[DFT (PBEsol)] Al5PAs4 in I-4m2 (remark: doubtful): conduction-band effective mass = 0.32 m₀
[MVS] LuInSe2 in Amm2 (remark: doubtful): conduction-band effective mass = 0.14 m₀
[DFT-LDA] HfZr2S6 in C2/m (remark: doubtful): conduction-band effective mass = 0.61 m₀
[EV93] Ba3GeSe5 in I4/mcm: conduction-band effective mass = 0.60 m₀
[DFT-LDA] Mg4ZnCdO6 in C2/m: conduction-band effective mass = 0.29 m₀
[r²SCAN+D3(BJ)-ATM] Li2Tl2STe3 in C2: conduction-band effective mass = 0.20 m₀
[TASK] LaSc2AlN4 in Pmmm (remark: doubtful: the gap is so narrow that the bands may be inverted): conduction-band effective mass = 0.33 m₀
[r2SCAN meta-GGA] Mg2Zn4S2Te3Se in C2: conduction-band effective mass = 0.17 m₀
[DFT (PBEsol)] rock-salt NaBr in Fm-3m, +2% uniaxial strain along [110], other dimensions held: conduction-band effective mass = 0.31 m₀
[HSE06 hybrid DFT] AuHg2GaS4 in I-42m: conduction-band effective mass = 0.08 m₀
[r2SCAN meta-GGA] Li2MgCdAs2 in P-4m2: conduction-band effective mass = 0.13 m₀
[DFT-LDA] BaAlGaTe4 in P-42m: conduction-band effective mass = 0.24 m₀